Calculated properties

compound	system	method	remark	enthalpy at 298 K relative to the separated reactants [kJ/mol]
reactant complex of the gas-phase ligand exchange SiH(N(CH3)2)3 + AlCl3 → SiHCl(N(CH3)2)2 + Al(N(CH3)2)Cl2	in the singlet electronic state	r2SCAN-D4//ωB97X-D3(BJ)	not checked against measurements	-146.6